Simulation summary

the reaction SiN(CH3)2* → N(CH3)2* + Si* on Co/Si-terminated CoSi2(110) was studied in rev-vdW-DF2, where its d(N–Si) at the transition state for the bond being cleaved equals 2.41 Å, its rigid-slab imaginary frequency at the first-order saddle point, given as a positive number equals 187 1/cm, its net adsorbate charge at the transition state from Bader analysis equals -0.32 e and its ZPE(TS) − ZPE(reactant state) equals -0.01 eV.
the reaction cyclo[CH(CH<sub>3</sub>)CH<sub>2</sub>N(CH<sub>3</sub>)<sub>2</sub>SiO]* → SiOCH(CH<sub>2</sub>N(CH<sub>3</sub>)<sub>2</sub>)(CH<sub>3</sub>)* on Ni(111) was studied in rev-vdW-DF2 (remark: the surface itself rearranges; further bonds break past the saddle), where its d(N–Si) at the transition state for the bond being cleaved equals 4.37 Å, its rigid-slab imaginary frequency at the first-order saddle point, given as a positive number equals 410 1/cm, its net adsorbate charge at the transition state from Bader analysis equals 0.43 e and its ZPE(TS) − ZPE(reactant state) equals -0.12 eV.